Calculated properties

We ran HISS on a near-interface N dangling bond back-bonded to two Si for Si$_{3}$N$_{4}$ on Si(001) (1.6 Å into the amorphous Si3N4 from interface 2, total charge -1, reaction: N-H → bare N + H in a nearby bond) (remark: one path at one site in one model; the bonds that change differ from those named; not checked against measurements) and found that its energy of the transition state relative to the neutral passivated site alone and an electron at the conduction edge of Si is 3.04 eV.